First-principles data

La3 O6 Sc1 (#148) was studied in MPB, on r2SCAN with the gap of HSE06, where its shortest wavelength at which a waveguide's dispersion is anomalous equals 595 nm.
Hf1 O4 Zr1 (#7) was studied in MPB, on r2SCAN with the gap of HSE06, where its shortest wavelength at which a waveguide's dispersion is anomalous equals 510 nm.